First-principles data

the bond scission of adsorbed SiH₃Br that gives SiH₃* and Br* on molybdenum (110) was studied in optB88-vdW//rev-vdW-DF2 (remark: the same calculation in rev-vdW-DF2 missed its lab check; the path may rise further; it probably has a faster way to split; only an estimate, as no saddle converged), where its activation energy (E_a) relative to the adsorbed reactant state equals 0.07 eV and its E_TS relative to the gas-phase reactant equals -2.30 eV.
Within optB88-vdW//rev-vdW-DF2, Al(CH₂CHCH₂)(CH₃)₂* → Al(CH₂CHCH₂)(CH₃)* + CH₃* on Al-terminated NiAl(100) (remark: the same calculation in rev-vdW-DF2 missed its lab check) is found to have an activation energy (E_a) relative to the adsorbed reactant state of 0.36 eV and an E_TS relative to the gas-phase reactant of -2.38 eV.